DFT (r2SCAN) gives Co2AlSn2 in P-3m1 ((10-10) plane strained biaxially by +2%) a volume of 16 Å3/atom.

DFT (r2SCAN) gives FeRhNi4 in Amm2 ((001) plane strained biaxially by +1%) a magnetic moment of 1.1 μB/atom.

DFT (r2SCAN) gives Y2Ga2Ti2N in I4/mmm a formation energy of 0.0 eV per atom.

r2SCAN+rVV10 gives HgSiS in P3m1 a stiffness matrix element C33 of 31.35 GPa, a stiffness matrix element C44 of 1.20 GPa and a Poisson's ratio νH in the Hill approximation of 0.336.